Computed values

With B2GP-PLYP-D3(BJ)//ωB97X-D3(BJ), we obtain for the gas-phase dissociative electron attachment e⁻ + MgCp(NEt2) → Mg(NEt2) + Cp⁻ (remark: not checked against measurements) a thermodynamic energy threshold E$_{thr}$ at 0 K of 1.81 eV.

Calculations on the gas-phase dissociative electron attachment e⁻ + Mo(NtBu)(OH) → Mo(NtBu)⁻ + OH with CCSD(T)//ωB97X-D3(BJ) (remark: not checked against measurements; some of this molecule's thresholds have a large triples correction) yield a thermodynamic energy threshold E$_{thr}$ at 0 K of 4.25 eV.

Calculations on the gas-phase dissociative ionization e⁻ + Cr(CO)4(NCMe) → Cr(CO)4 + MeCN⁺ + 2 e⁻ (NCMe: acetonitrile) with PBE0-D3(BJ)//ωB97X-D3(BJ) (remark: not checked against measurements) yield a thermodynamic energy threshold E$_{thr}$ at 0 K of 13.23 eV.

With CCSD(T)//ωB97X-D3(BJ), we obtain for the gas-phase dissociative electron attachment e⁻ + Ga(SiMe3)Cl2 → Ga(SiMe3)Cl + Cl⁻ (remark: not checked against measurements) a thermodynamic energy threshold E$_{thr}$ at 0 K of 0.83 eV.

Calculations on the fragmentation of an isolated Cr(C$_2$H$_4$)(CO)$_5$ molecule into Cr(C$_2$H$_4$)(CO)$_4$⁻ and CO upon electron attachment with B2GP-PLYP-D3(BJ)//ωB97X-D3(BJ) (remark: not checked against measurements; spin-contaminated) yield a thermodynamic energy threshold E$_{thr}$ at 0 K of 0.42 eV.

Calculations on the gas-phase dissociative electron attachment e⁻ + SeCl(OSiMe3) → Se(OSiMe3) + Cl⁻ with CCSD(T)//ωB97X-D3(BJ) (remark: not checked against measurements) yield a thermodynamic energy threshold E$_{thr}$ at 0 K of -0.90 eV.

With r²SCAN-D4//ωB97X-D3(BJ), we obtain for the gas-phase dissociative ionization e⁻ + Co(vtms)(CO)2(NO) → Co(vtms)(CO)(NO)⁺ (rearranged) + CO + 2 e⁻ (vtms: vinyltrimethylsilane) (remark: not checked against measurements) a thermodynamic energy threshold E$_{thr}$ at 0 K of 8.66 eV.

Calculations on the gas-phase dissociative ionization e⁻ + ZrCl3(hmds) → ZrCl2(hmds)⁺ (rearranged) + Cl + 2 e⁻ (hmds: bis(trimethylsilyl)amido) with PBE0-D3(BJ)//ωB97X-D3(BJ) (remark: not checked against measurements) yield a thermodynamic energy threshold E$_{thr}$ at 0 K of 10.48 eV.

With ωB97M-V//ωB97X-D3(BJ), we obtain for the gas-phase ion-pair formation e⁻ + Hf(NHtBu)(OMe)3 → Hf(NHtBu)(OMe)2⁺ (rearranged) + OCH3⁻ + e⁻ (remark: not checked against measurements) a thermodynamic energy threshold E$_{thr}$ at 0 K of 9.17 eV.

Calculations on the gas-phase dissociative ionization e⁻ + SiCl(NMe2)2 → Si(NMe2)2⁺ + Cl + 2 e⁻ with CCSD(T)//ωB97X-D3(BJ) (remark: not checked against measurements) yield a thermodynamic energy threshold E$_{thr}$ at 0 K of 10.36 eV.

With PBE0-D3(BJ)//ωB97X-D3(BJ), we obtain for the gas-phase dissociative ionization e⁻ + TaO(OH)(OtBu)2 → Ta(OH)(OtBu)2⁺ + O + 2 e⁻ (remark: not checked against measurements) a thermodynamic energy threshold E$_{thr}$ at 0 K of 13.38 eV.

Calculations on the process BCl$_2$(NiPr$_2$)(g) + e⁻ → BCl$_2$(g) + NiPr$_2$⁺(g, rearranged) + 2e⁻ with B2GP-PLYP-D3(BJ)//ωB97X-D3(BJ) (remark: not checked against measurements) yield a thermodynamic energy threshold E$_{thr}$ at 0 K of 9.80 eV.